Simulation summary

Crystal	Symmetry	System	Method	Remark	Result
Rb2NiF5	P4/mmm, no. 123	point defect Cs(Rb), 1 out of 8	r2SCAN meta-GGA	-	net magnetic moment of the simulation cell (spin only) 4 μ_B; largest single-site spin moment (m_max) 0.912 μ_B
Ru7Rh2Pt5	P3m1, no. 156	point defect Fe(Rh) (next to 3 Pt, 6 Rh and 3 Ru), x_Fe = 25%	r2SCAN+rVV10	doubtful	net magnetic moment of the simulation cell (spin only) 2.396 μ_B
InSb2O4Br	P4/mmm	Se substituting for Br, 1 in 4	SOGGA	doubtful	net magnetic moment of the simulation cell (spin only) 0.260 μ_B; largest single-site spin moment (m_max) 0.091 μ_B
ZnC2O4	P21/c	Ga substituting for Zn, 1 in 6	mBEEF	-	net magnetic moment of the simulation cell (spin only) 1 μ_B; largest single-site spin moment (m_max) 0.090 μ_B
YAlO3 perovskite	-	point defect Cd(Al), 1 out of 8	GGA-PBEsol	-	net magnetic moment of the simulation cell (spin only) 1 μ_B; largest single-site spin moment (m_max) 0.152 μ_B
Li2MnI5	Cm, no. 8	point defect V(I) (q = 0) (site 1 of 4), 32-atom simulation cell	GGA-PBEsol	-	net magnetic moment of the simulation cell (spin only) 17 μ_B; largest single-site spin moment (m_max) 4.016 μ_B
Ga2Se2Te	I41md	Ag substituting for Ga, 1 in 12	GGA-PBEsol	doubtful	net magnetic moment of the simulation cell (spin only) 0.329 μ_B; largest single-site spin moment (m_max) 0.107 μ_B
ScNiF5	C2/c, no. 15	point defect Ni(Sc) (q = 0), 28-atom simulation cell	GGA-PBEsol	not the ground state	net magnetic moment of the simulation cell (spin only) 11 μ_B; largest single-site spin moment (m_max) 1.802 μ_B
Zn2SnSi2O8	C2/m, no. 12	point defect V(Si) (q = 0), 26-atom simulation cell	vdW-DF2	doubtful: the moment doesn't fit the electron count, so bands are partly filled on this k-mesh	net magnetic moment of the simulation cell (spin only) 3.517 μ_B; largest single-site spin moment (m_max) 0.603 μ_B
Rb2NbSeCl5	I4mm, no. 107	point defect V(Nb) (q = 0), 36-atom simulation cell	r2SCAN meta-GGA	-	net magnetic moment of the simulation cell (spin only) 0.999 μ_B; largest single-site spin moment (m_max) 0.374 μ_B
CsZn4P2As	P4/mmm	neutral As vacancy, 32-atom cell	r2SCAN meta-GGA	doubtful	net magnetic moment of the simulation cell (spin only) 1 μ_B
D0c Pt3Al	-	point defect Mn(Al), 1 out of 8	GGA-PBEsol	-	net magnetic moment of the simulation cell (spin only) 4.172 μ_B; largest single-site spin moment (m_max) 3.764 μ_B
monoclinic Cu2SiS3	-	substitutional vanadium impurity at the Si site, x_V = 25%	GGA-PBEsol	-	net magnetic moment of the simulation cell (spin only) 1 μ_B; largest single-site spin moment (m_max) 0.966 μ_B
LiBr	F-43m	Se substituting for Br, 1 in 27	TM	-	net magnetic moment of the simulation cell (spin only) 1 μ_B; largest single-site spin moment (m_max) 0.473 μ_B
Mg2ZnO3	Cmmm	neutral Mg vacancy (site 3 of 3), 48-atom cell	SOGGA	doubtful	net magnetic moment of the simulation cell (spin only) 0.185 μ_B; largest single-site spin moment (m_max) 0.014 μ_B
ScInGaN3	P3m1, no. 156	point defect Zr(Sc) (site 2 of 2), 1 out of 6	HSE06 hybrid DFT	doubtful	net magnetic moment of the simulation cell (spin only) 0.500 μ_B; largest single-site spin moment (m_max) 0.106 μ_B
LaNiBi	F-43m, no. 216	point defect V(Bi) (q = 0), 24-atom simulation cell	HSE06 hybrid DFT	doubtful	net magnetic moment of the simulation cell (spin only) 0.250 μ_B; largest single-site spin moment (m_max) 0.021 μ_B
In3AlO6	R-3, no. 148	point defect Cd(Al) (site 1 of 2), 1 out of 4	GGA-PBEsol	-	net magnetic moment of the simulation cell (spin only) 1 μ_B; largest single-site spin moment (m_max) 0.118 μ_B
orthorhombic LaTaO4	-	point defect Sc(Ta), 1 out of 4	GGA-PBEsol	-	net magnetic moment of the simulation cell (spin only) 1.997 μ_B; largest single-site spin moment (m_max) 0.586 μ_B
Pb3SnO6	R-3, no. 148	point defect In(Pb) (site 1 of 2), x_In = 16.7%	SCAN+rVV10	-	net magnetic moment of the simulation cell (spin only) 1 μ_B; largest single-site spin moment (m_max) 0.112 μ_B
ZnInAsTe	R3m, no. 160	point defect Bi(Te), 1 out of 7	GGA-PBEsol	doubtful	net magnetic moment of the simulation cell (spin only) 0.208 μ_B; largest single-site spin moment (m_max) 0.033 μ_B
Ba4PI5	P-1, no. 2	point defect Te(I) (site 3 of 3), 1 out of 15	GGA-PBEsol	-	net magnetic moment of the simulation cell (spin only) 1 μ_B; largest single-site spin moment (m_max) 0.422 μ_B
wolframite-type MgMoO4	P2/c, no. 13	point defect Na(Mo), 1 out of 4	GGA-PBEsol	-	net magnetic moment of the simulation cell (spin only) 3 μ_B; largest single-site spin moment (m_max) 0.798 μ_B
rutile-like CoC4N6	-	point defect Se(N) (next to 1 C), 1 out of 24	GGA-PBEsol	-	net magnetic moment of the simulation cell (spin only) 5 μ_B; largest single-site spin moment (m_max) 1.451 μ_B
ZnAlSiN3	P1	Pb substituting for Al, 1 in 6	mBJ	-	net magnetic moment of the simulation cell (spin only) 1 μ_B; largest single-site spin moment (m_max) 0.208 μ_B
Ba3SiO5	I4/mcm, no. 140	point defect Na(Si), 1 out of 4	DFT-LDA	-	net magnetic moment of the simulation cell (spin only) 3 μ_B; largest single-site spin moment (m_max) 0.462 μ_B
4H-ZnS	-	point defect Ti(Zn) (site 2 of 2), 1 out of 16	r2SCAN+D3(BJ)-ATM	-	net magnetic moment of the simulation cell (spin only) 2 μ_B; largest single-site spin moment (m_max) 1.470 μ_B
In3GaAs4	R3m, no. 160	point defect H(i) (q = 0), 48-atom simulation cell	HSE06 hybrid DFT	doubtful	net magnetic moment of the simulation cell (spin only) 0.000 μ_B; largest single-site spin moment (m_max) 0.000 μ_B
alpha-CuI2O6	-	point defect Mn(Cu), 1 out of 4	GGA-PBEsol	-	net magnetic moment of the simulation cell (spin only) 6 μ_B; largest single-site spin moment (m_max) 3.246 μ_B
H2PbAlO2F3	P-1	neutral F vacancy (next to 1 Al), 36-atom cell	r2SCAN+rVV10	-	net magnetic moment of the simulation cell (spin only) 1 μ_B; largest single-site spin moment (m_max) 0.145 μ_B
Na2Li2ZrO4	C2/m	neutral Li interstitial, 27-atom cell	GGA-PBEsol	doubtful: two programs disagree under PBEsol	net magnetic moment of the simulation cell (spin only) 0.926 μ_B
CdZnO2	Cm, no. 8	point defect Cu(Cd) (site 2 of 2), x_Cu = 25%	rSCAN	-	net magnetic moment of the simulation cell (spin only) 1 μ_B; largest single-site spin moment (m_max) 0.640 μ_B